Relaxed structures from a DFT study of randomly placed Ti atoms on Ni sites in NiSi (Pnma); 6.2 per 100 lattice sites, or 12% of the Ni sites

They can include metastable forms, forms that only their symmetry keeps from distorting, and reference structures, such as a clean host or a free molecule. Many lattices were held, and may come from another functional. Learned potentials proposed many of the starting structures, and made any amorphous part.

A periodic cell (84 Ni, 96 Si and 12 Ti atoms), relaxed in PBEsol with the lattice free:
192
Lattice="-0.0513 6.5902 -11.4204 -10.5077 -6.5478 -5.7316 -10.486 6.5782 5.6566" pbc="T T T"
Si -9.744 0.729 -16.444
Ni -10.632 -0.942 -15.297
Si -12.18 0.838 -14.839
Si -8.836 2.44 -13.827
Si -13.962 2.533 -13.832
Ni -10.498 0.83 -13.278
Ni -15.72 4.067 -13.251
Ni -5.298 4.11 -13.181
Ni -10.439 4.157 -13.224
Ni -13.063 0.848 -12.587
Ni -7.861 0.726 -12.513
Ni -7.874 4.113 -12.477
Ni -12.998 4.171 -12.515
Si -11.424 2.48 -11.969
Si -11.466 -0.769 -11.895
Si -6.252 2.408 -11.92
Si -11.41 5.85 -11.949
Si -6.291 5.795 -11.919
Si -16.61 5.52 -11.804
Si -14.854 0.907 -11.108
Si -9.558 0.852 -11.05
Si -14.681 4.111 -11.018
Si -9.59 4.121 -11.007
Si -4.425 4.204 -10.967
Si -9.686 -2.564 -10.668
Ni -13.243 -0.602 -10.453
Ni -13.114 2.407 -10.441
Ni -7.929 2.499 -10.368
Ni -7.999 5.747 -10.411
Ni -2.669 5.687 -10.355
Ni -18.449 5.753 -10.356
Ni -13.11 5.868 -10.395
Ni -7.967 -0.713 -10.296
Ni -15.762 2.537 -9.77
Ni -10.532 -0.697 -9.668
Ni -10.534 2.464 -9.72
Ni -5.344 2.51 -9.671
Ni -10.554 5.804 -9.735
Ni -5.34 5.907 -9.698
Ni -15.809 5.558 -9.634
Si -12.155 4.14 -9.151
Si -12.326 -2.104 -9.082
Si -17.599 4.034 -9.114
Si -6.95 4.175 -9.094
Si -17.395 7.399 -9.082
Si -12.149 0.853 -9.018
Si -6.951 0.897 -9.009
Si -1.734 4.08 -8.972
Si -7.073 7.246 -8.96
Si -12.189 7.453 -9.011
Si -13.943 2.427 -8.27
Si -8.859 2.512 -8.151
Si -19.381 5.724 -8.211
Si -13.971 5.813 -8.199
Si -8.942 5.774 -8.169
Si -3.583 5.807 -8.204
Si -8.807 9.035 -8.161
Si -14.17 -0.705 -8.145
Si -8.764 -0.747 -8.137
Si -3.709 2.533 -8.075
Si -14.178 9.04 -8.091
Ni -10.507 -2.188 -7.569
Ni -10.507 4.1 -7.569
Ni -5.286 4.279 -7.567
Ni -10.436 0.82 -7.507
Ni -15.655 1.052 -7.541
Ti -15.709 4.06 -7.515
Ni -15.714 7.279 -7.519
Ni -5.231 7.358 -7.523
Ni -10.5 7.472 -7.55
Ni -10.453 10.553 -7.515
Ni -5.279 0.88 -7.442
Ni -13.075 -2.45 -6.887
Ni -7.817 -2.444 -6.896
Ni -13.071 4.096 -6.901
Ni -7.914 4.2 -6.862
Ni -7.845 10.722 -6.865
Ni -13.065 0.858 -6.825
Ni -7.836 0.915 -6.806
Ni -2.649 4.178 -6.832
Ni -13.105 7.412 -6.8
Ni -7.927 7.361 -6.827
Ni -13.162 10.801 -6.792
Ti -18.347 4.06 -6.665
Si -6.266 2.631 -6.274
Si -6.24 8.998 -6.259
Si -11.302 -3.949 -6.238
Si -6.294 -0.815 -6.236
Si -11.441 2.473 -6.2
Si -11.463 5.765 -6.223
Si -6.281 5.831 -6.165
Si -11.555 9.058 -6.198
Si -11.349 12.175 -6.156
Si -11.466 -0.719 -6.146
Si -0.966 2.732 -5.969
Si -16.663 5.823 -6.035
Si -16.655 2.366 -5.95
Si -14.757 -2.447 -5.406
Si -9.641 -2.258 -5.41
Si -4.413 4.325 -5.356
Si -9.642 7.38 -5.361
Si -14.803 0.797 -5.25
Si -9.496 0.893 -5.254
Si -9.572 4.212 -5.329
Si -14.792 7.436 -5.287
Si -9.553 10.608 -5.295
Si -4.617 0.952 -5.22
Si -14.733 4.124 -5.17
Ti -7.964 -4.034 -4.824
Ni -7.963 8.973 -4.787
Ni -13.079 -4.053 -4.67
Ni -13.141 -0.772 -4.682
Ni -13.171 2.34 -4.68
Ni -7.916 2.569 -4.739
Ni -2.886 2.815 -4.694
Ni -13.163 5.785 -4.651
Ni -13.284 9.205 -4.725
Ni -7.934 -0.904 -4.642
Ni -18.469 2.354 -4.575
Ni -7.958 5.889 -4.633
Ni -10.522 -3.988 -3.989
Ni -15.758 -0.935 -4.002
Ni -5.412 -0.859 -3.998
Ni -10.529 2.559 -4.015
Ni -5.409 2.692 -4.021
Ni -5.372 5.893 -3.962
Ni -10.648 8.954 -4.022
Ni -10.492 -0.732 -3.937
Si -2.476 0.763 -3.85
Ni -15.767 5.868 -3.919
Ni -15.748 2.428 -3.846
Ti -10.723 5.835 -3.735
Si -17.436 4.143 -3.465
Si -6.912 0.853 -3.442
Ti -0.592 2.29 -3.379
Si -12.31 3.95 -3.38
Si -12.108 -2.393 -3.345
Si -17.369 0.765 -3.308
Si -12.126 0.821 -3.312
Si -6.998 4.245 -3.335
Si -6.918 7.537 -3.297
Si -12.418 7.634 -3.319
Si -6.948 -2.501 -3.222
Si -3.631 -0.99 -2.561
Si -8.74 2.505 -2.575
Si -8.923 9.015 -2.566
Si -14.041 -0.918 -2.496
Si -3.677 2.578 -2.515
Si -14.056 5.848 -2.492
Si -8.76 -0.782 -2.398
Si -14.047 2.434 -2.356
Si -19.328 2.468 -2.375
Si -8.733 5.806 -2.356
Ni -15.699 4.216 -1.977
Ni -5.167 0.684 -1.926
Ni -10.354 0.871 -1.89
Ni -10.373 3.969 -1.853
Ni -15.648 0.675 -1.807
Ni -5.224 4.215 -1.827
Ni -10.591 7.584 -1.772
Ni -10.512 10.705 -1.781
Ni -20.759 0.763 -1.559
Ti -2.366 0.788 -1.31
Ni -13.103 0.702 -1.166
Ni -7.746 0.947 -1.177
Ni -13.072 4.214 -1.248
Ni -7.901 7.518 -1.084
Ti -18.176 0.752 -0.911
Ti -7.672 4.045 -0.889
Ti -13.001 7.399 -0.835
Si -16.415 2.526 -0.663
Si -5.954 2.297 -0.576
Si -11.371 2.407 -0.562
Si -11.274 5.588 -0.603
Si -6.143 5.99 -0.478
Si -14.961 4.247 0.203
Si -4.199 0.806 0.344
Si -9.481 0.858 0.344
Si -14.932 0.59 0.408
Si -9.727 7.521 0.394
Si -9.639 4.173 0.52
Ti -13.339 2.42 0.854
Ni -13.159 5.276 0.964
Ni -8.015 5.948 1
Ni -7.855 2.372 1.113
Ni -15.783 2.48 1.648
Ni -10.501 2.441 1.722
Ti -5.372 2.467 1.843
Ti -10.887 5.924 1.933
Si -7.057 4.263 2.276
Si -12.211 3.834 2.523
Si -8.799 5.752 3.234

A periodic cell (84 Ni, 96 Si and 12 Ti atoms), relaxed in PBEsol with the lattice free:
192
Lattice="-0.0172 -0.0115 -11.5265 -10.5145 -9.7531 -0.0251 -10.5205 9.7594 -0.006" pbc="T T T"
Si -9.561 -5.731 -11.193
Si -14.869 -2.373 -11.175
Si -20.096 0.771 -11.214
Si -14.808 0.851 -11.192
Si -14.808 -5.591 -11.111
Si -4.295 -2.583 -11.098
Si -9.574 -2.521 -11.071
Si -9.734 0.682 -11.145
Si -4.319 0.717 -11.122
Si -14.87 4.053 -11.147
Si -9.696 4.274 -11.146
Si -9.474 7.375 -11.075
Ti -7.99 2.459 -10.767
Ni -7.965 -0.671 -10.583
Ni -8.002 -7.391 -10.485
Ni -13.214 -3.943 -10.453
Ni -2.713 -0.908 -10.516
Ni -13.143 2.553 -10.532
Ni -7.954 -4.155 -10.45
Ni -13.223 -0.83 -10.407
Ni -18.425 -0.717 -10.375
Ni -2.691 2.353 -10.418
Ni -7.965 5.594 -10.448
Ni -13.17 5.576 -10.332
Ni -5.256 2.439 -9.924
Ni -10.484 2.483 -9.874
Ni -10.596 -4.212 -9.804
Ni -5.292 -0.971 -9.8
Ni -10.647 -0.893 -9.787
Ni -15.879 2.422 -9.811
Ti -10.694 -7.341 -9.67
Ni -15.82 -3.913 -9.723
Ni -10.609 5.813 -9.728
Ni -10.512 8.985 -9.747
Ti -15.909 -0.728 -9.58
Ti -5.402 -4.107 -9.47
Si -7.086 -2.312 -9.274
Si -12.22 0.88 -9.268
Si -6.829 0.817 -9.208
Si -7.094 -5.868 -9.066
Si -12.396 -5.588 -9.136
Si -17.592 -2.55 -9.103
Si -1.787 0.616 -9.087
Si -6.892 4.036 -9.125
Si -12.226 7.322 -9.096
Si -12.217 -2.427 -9.043
Si -17.572 1 -8.954
Si -12.077 3.989 -9.034
Si -8.79 -0.871 -8.451
Si -14.081 2.462 -8.385
Si -8.643 2.528 -8.383
Si -3.56 -0.899 -8.304
Si -3.669 2.352 -8.266
Si -8.998 -4.057 -8.239
Si -14.137 -3.987 -8.179
Si -19.337 -0.802 -8.18
Si -8.912 5.606 -8.205
Si -8.844 -7.296 -8.063
Si -13.974 -0.694 -8.089
Si -13.999 5.563 -7.979
Ni -10.608 -5.714 -7.613
Ni -5.192 0.603 -7.64
Ti -10.371 0.873 -7.621
Ni -15.773 3.808 -7.575
Ni -5.218 4.06 -7.644
Ni -10.479 7.394 -7.617
Ni -10.55 -9.026 -7.529
Ni -15.739 -2.323 -7.543
Ni -5.273 -2.253 -7.511
Ni -10.512 -2.21 -7.518
Ni -15.717 1.004 -7.521
Ni -10.389 3.849 -7.459
Ni -13.202 -5.746 -6.966
Ni -7.825 0.745 -6.969
Ni -7.878 -5.572 -6.888
Ni -2.637 0.747 -6.894
Ni -13.069 1.017 -6.905
Ni -13.003 3.83 -6.861
Ni -7.862 7.221 -6.89
Ni -13.105 7.352 -6.888
Ni -13.121 -2.388 -6.829
Ti -7.81 -2.431 -6.806
Ni -18.41 0.827 -6.794
Ti -7.717 4.001 -6.607
Si -5.957 -4.142 -6.382
Si -11.428 -4.007 -6.354
Si -11.32 5.646 -6.38
Si -11.565 -7.351 -6.274
Si -16.736 -0.706 -6.271
Si -16.597 -3.931 -6.22
Si -0.99 -0.849 -6.188
Si -6.104 2.147 -6.243
Si -11.572 -0.695 -6.092
Si -16.844 2.444 -6.122
Si -6.176 -0.67 -6.019
Si -11.398 2.39 -5.962
Si -4.468 3.853 -5.544
Si -9.743 -5.776 -5.449
Si -14.697 0.888 -5.351
Si -14.924 3.831 -5.391
Si -9.617 7.35 -5.412
Si -14.977 -2.29 -5.287
Si -9.797 -2.339 -5.261
Si -4.423 -2.269 -5.328
Si -20.129 0.801 -5.338
Si -9.469 0.792 -5.211
Si -4.162 0.822 -5.249
Si -9.625 4.018 -5.092
Ti -13.278 5.662 -4.897
Ti -13.337 -4.137 -4.77
Ti -7.961 -4.08 -4.815
Ni -18.506 -0.823 -4.792
Ni -8.032 -7.185 -4.678
Ni -2.642 -0.953 -4.66
Ni -7.994 5.843 -4.729
Ni -13.172 -7.201 -4.634
Ni -13.233 -0.955 -4.591
Ni -7.987 -0.995 -4.61
Ni -13.18 2.577 -4.596
Ni -7.902 2.392 -4.474
Ni -15.769 -4.232 -4.094
Ni -5.261 -4.124 -4.081
Ni -15.826 -0.573 -4.059
Ni -10.596 -7.388 -4.001
Ni -10.545 -4.111 -4.017
Ni -10.587 5.781 -4.026
Ni -10.585 8.915 -3.998
Ni -10.639 -0.748 -3.866
Ni -5.274 -0.664 -3.894
Ni -15.854 2.304 -3.934
Ni -10.522 2.374 -3.782
Ti -5.425 2.452 -3.79
Si -17.483 -2.356 -3.488
Si -17.556 0.832 -3.403
Si -12.246 0.849 -3.354
Si -1.704 0.767 -3.375
Si -12.113 -5.697 -3.261
Si -6.892 -5.701 -3.289
Si -12.169 -2.515 -3.266
Si -6.831 -2.491 -3.288
Si -12.162 4.142 -3.264
Si -7.057 4.287 -3.297
Si -12.215 7.261 -3.26
Si -7.075 0.614 -3.227
Si -8.881 -7.341 -2.458
Si -19.363 -0.835 -2.539
Si -14.104 5.68 -2.468
Si -8.869 5.81 -2.54
Si -8.815 -4.054 -2.425
Si -8.881 -0.893 -2.413
Si -3.529 -0.841 -2.436
Si -14.014 -0.595 -2.411
Si -14.149 2.459 -2.427
Si -13.856 -4.257 -2.301
Si -3.486 2.448 -2.319
Si -8.792 2.459 -2.279
Ti -15.554 -2.49 -2.108
Ni -10.476 -9.061 -1.892
Ni -15.805 0.759 -1.858
Ni -10.405 -5.692 -1.833
Ni -10.488 -2.432 -1.766
Ni -5.183 -2.44 -1.779
Ni -5.152 0.709 -1.794
Ni -10.52 0.78 -1.775
Ni -15.735 4.062 -1.822
Ni -10.466 4.183 -1.812
Ni -5.205 4.296 -1.789
Ni -10.475 7.352 -1.785
Ni -18.359 -2.415 -1.196
Ni -18.378 0.774 -1.179
Ni -7.904 4.26 -1.15
Ni -7.822 -5.735 -1.109
Ni -13.076 -2.38 -1.104
Ni -7.908 0.708 -1.121
Ni -2.542 0.772 -1.092
Ni -13.038 0.964 -1.076
Ni -13.117 4.069 -1.085
Ni -13.119 7.301 -1.076
Ni -7.844 -2.458 -1.041
Ni -12.96 -5.826 -0.949
Si -6.045 2.487 -0.718
Si -11.382 -7.423 -0.532
Si -11.494 -4.056 -0.481
Si -16.711 -0.836 -0.466
Si -6.191 -0.835 -0.462
Si -16.747 2.392 -0.504
Si -11.397 2.525 -0.517
Si -6.187 -4.09 -0.424
Si -16.716 -3.963 -0.403
Si -0.949 -0.852 -0.422
Si -11.515 -0.83 -0.427
Si -11.518 5.748 -0.433

A periodic cell (84 Ni, 96 Si and 12 Ti atoms), relaxed in PBEsol with the lattice free:
192
Lattice="5.2965 0.0252 -11.4943 10.7221 6.4042 5.7904 5.3389 -12.8162 0.0499" pbc="T T T"
Si 11.53 -11.826 -10.866
Ni 7.986 -7.23 -10.337
Ni 8.027 -3.963 -10.342
Ni 10.623 -7.228 -9.656
Ni 10.638 -3.939 -9.704
Ni 10.663 -10.169 -9.633
Ni 5.334 -0.934 -9.636
Si 8.947 -8.788 -8.956
Si 14.279 -8.727 -8.978
Si 9.002 -5.588 -9.031
Si 8.953 -2.402 -8.956
Si 8.873 0.781 -9.029
Si 12.31 -3.931 -8.201
Si 12.258 -0.741 -8.224
Si 12.472 -10.221 -8.116
Si 7.078 -7.173 -8.134
Si 12.332 -7.158 -8.103
Si 7.021 -4.061 -8.129
Si 7.141 -0.992 -8.113
Si 12.022 2.188 -8.031
Ti 5.432 0.814 -7.768
Ni 10.699 -8.813 -7.466
Ni 16.021 -8.735 -7.516
Ni 16.04 -5.665 -7.511
Ni 10.691 -5.607 -7.533
Ni 5.362 -2.417 -7.474
Ni 10.66 -2.329 -7.46
Ni 10.503 0.644 -7.469
Ti 13.494 3.908 -7.006
Ni 8.018 -8.822 -6.805
Ni 8.079 -5.596 -6.781
Ni 13.379 -5.479 -6.802
Ni 7.964 0.822 -6.844
Ni 13.421 -8.684 -6.743
Ni 8.047 -2.56 -6.713
Ti 13.456 -2.324 -6.694
Ni 13.303 0.741 -6.7
Si 4.34 -0.782 -6.178
Si 9.65 2.411 -6.207
Si 9.721 -10.366 -6.096
Si 9.703 -7.206 -6.143
Si 15.07 -7.155 -6.074
Si 15.148 -4.083 -6.102
Si 9.752 -4.029 -6.104
Si 9.564 -0.829 -6.062
Si 15.116 -0.558 -5.96
Si 15.095 2.273 -6
Si 15.158 5.537 -5.903
Si 11.614 3.985 -5.373
Si 6.263 -8.818 -5.316
Si 11.671 -8.736 -5.259
Si 6.345 -5.627 -5.31
Si 16.997 -5.628 -5.264
Si 11.67 -5.53 -5.317
Si 6.167 0.838 -5.339
Si 6.284 -2.452 -5.247
Si 11.51 -2.367 -5.24
Si 16.937 -2.329 -5.208
Si 11.55 0.807 -5.22
Si 17.134 0.811 -5.23
Si 16.924 3.677 -5.194
Ni 7.87 2.36 -4.751
Ni 7.909 -7.302 -4.7
Ni 7.789 -0.698 -4.72
Ni 7.957 -10.317 -4.649
Ni 13.32 -7.143 -4.576
Ni 7.969 -4.047 -4.557
Ni 18.622 -3.83 -4.618
Ni 2.727 -0.807 -4.618
Ni 13.266 -0.733 -4.552
Ni 13.294 2.333 -4.563
Ni 18.615 -7.333 -4.52
Ni 13.256 -3.89 -4.531
Ni 10.693 -7.108 -3.961
Ni 10.584 -10.327 -3.911
Ni 5.313 -7.193 -3.935
Ni 5.372 -4.107 -3.918
Ni 15.947 -4.045 -3.9
Ni 5.217 -0.805 -3.944
Ni 10.559 -0.817 -3.887
Ni 10.62 2.505 -3.932
Ni 16.061 -0.657 -3.83
Ni 15.976 2.179 -3.76
Ti 15.899 -7.229 -3.681
Ti 10.502 -3.993 -3.674
Si 19.579 -5.529 -3.462
Si 8.95 0.84 -3.366
Si 8.979 -8.757 -3.305
Si 8.831 -5.795 -3.281
Si 3.686 -2.498 -3.342
Si 14.356 -2.307 -3.262
Si 8.784 -2.207 -3.3
Si 3.634 0.899 -3.332
Si 14.183 -8.961 -3.241
Si 14.206 -5.448 -3.178
Si 14.367 3.911 -3.23
Si 14.27 0.767 -3.146
Si 6.992 -10.383 -2.458
Si 6.937 -0.722 -2.505
Si 6.943 2.468 -2.515
Si 7.027 -7.23 -2.438
Si 12.409 -7.208 -2.383
Si 7.071 -3.973 -2.364
Si 17.719 -3.956 -2.446
Si 12.344 -0.79 -2.4
Si 12.357 2.373 -2.379
Si 1.944 -0.706 -2.328
Si 17.912 -7.245 -2.232
Si 12.442 -3.97 -2.162
Ni 5.438 -8.733 -1.757
Ni 10.633 -8.687 -1.805
Ni 10.593 -5.768 -1.812
Ni 5.384 -2.464 -1.818
Ni 16.099 -2.327 -1.759
Ni 10.609 -2.231 -1.752
Ni 5.34 0.874 -1.808
Ni 5.395 -5.635 -1.742
Ni 16.15 -5.559 -1.703
Ni 16.088 0.731 -1.673
Ni 10.683 0.788 -1.713
Ni 10.802 3.986 -1.681
Ni 2.755 -2.564 -1.162
Ni 13.387 -8.899 -1.061
Ni 8.006 -8.846 -1.089
Ni 7.972 -5.63 -1.068
Ni 18.811 -5.478 -1.087
Ni 8.017 -2.213 -1.082
Ni 2.711 1.026 -1.099
Ni 13.491 -5.666 -1.02
Ni 13.487 -2.286 -1.029
Ni 13.374 0.755 -0.986
Ti 8.086 0.915 -0.997
Ni 13.48 3.898 -0.979
Si 9.644 -3.986 -0.572
Si 4.402 -0.822 -0.575
Si 9.696 -10.313 -0.418
Si 4.407 -7.197 -0.36
Si 9.586 -7.216 -0.396
Si 4.419 -4.018 -0.406
Si 15.132 -3.965 -0.414
Si 15.122 2.344 -0.354
Si 4.493 -10.287 -0.307
Si 15.154 -7.204 -0.343
Si 15.096 -0.796 -0.312
Si 9.901 2.465 -0.277
Si 9.755 -0.799 -0.201
Si 11.524 -5.666 0.249
Si 11.658 -2.327 0.34
Si 6.346 -8.775 0.43
Si 11.505 -8.721 0.362
Si 17.131 -5.537 0.425
Si 6.343 -2.361 0.419
Si 6.313 -5.609 0.493
Si 6.073 0.847 0.453
Si 11.781 3.967 0.529
Si 11.716 0.701 0.568
Ni 13.204 -7.218 0.914
Ti 2.475 -0.892 0.891
Ni 7.912 -7.251 1.118
Ni 7.952 -3.997 1.074
Ni 7.835 -0.558 1.099
Ni 13.395 2.309 1.11
Ni 8.016 -10.398 1.169
Ti 13.249 -4.128 1.198
Ni 13.393 -0.918 1.188
Ti 7.889 2.525 1.249
Ni 5.217 -0.86 1.731
Ni 10.533 -7.105 1.763
Ni 16.395 -7.114 1.836
Ni 16.04 -4.032 1.829
Ni 10.755 2.345 1.85
Ni 5.201 2.46 1.781
Ti 10.535 -3.964 1.864
Ni 10.703 -0.896 1.927
Si 9.274 4.332 2.16
Si 14.64 -5.858 2.384
Si 8.796 -2.207 2.376
Si 8.847 -5.686 2.503
Si 14.401 0.715 2.505
Si 14.411 -2.435 2.619
Si 9.071 0.788 2.595
Si 12.344 -7.204 3.137
Si 12.58 2.216 3.265
Si 12.465 -0.875 3.413
Si 12.266 -3.759 3.542
Ti 10.881 3.988 3.933
Ni 10.878 0.806 4.032
Ni 10.599 -2.247 4.124
Ni 16.195 -5.689 4.19
Ti 13.562 -5.585 4.652
Ni 13.5 -2.391 4.843
Ni 13.518 0.749 4.755
